| Formula | Symmetry | Case | Theory | Result |
|---|---|---|---|---|
| trigonal FeCo4 | No. 164 | (10-11) surface plane, 8.5 Å thick layer | PET-OMat-S (machine-learned potential) | surface energy 2.45 J/m² |
| rhombohedral Co2PtNi2 | No. 166 | (10-11) surface plane, 4.4 Å thick layer | r2SCAN | work function 4.76 eV |
| monoclinic TaNb3Co4P4 | No. 6 | - | SOGGA11 | formation energy -0.89 eV per atom |
| tetragonal Sc3Ni2Ga | No. 123 | Cu-for-Ni substitution (Cu(Ni)), sublattice concentration 1/8 | r²SCAN+rVV10 | density of states within about 0.4 eV of the Fermi level 0.596 states/eV per atom |